DFT-PBEsol run on LuSc2N3 (P-3m1) finished: cell length a = 3.219 Å, c-axis length = 7.878 Å
DFT-PBEsol run on PbSi2C3 (P63mc) finished: cell length a = 3.275 Å, c-axis length = 16.38 Å
DFT-PBE run on α-silicon nitride, O_N defect (site 1 of 4), 1/16 substitution finished: cell length a = 7.878 Å, c-axis length = 5.709 Å, average distance from the dopant site to its 3 nearest neighbors = 1.898 Å, relative variation of the volume per atom = 2.019 %
DFT-PBEsol run on PdAu (R-3m), Ag_Au defect, +0.8% biaxial strain in the (0001) plane (cubic {111}), 6.25% Ag substitution finished: cell length a = 2.840 Å, c-axis length = 13.60 Å, average distance from the dopant site to its 12 nearest neighbors = 2.814 Å, relative variation of the volume per atom = -0.120 %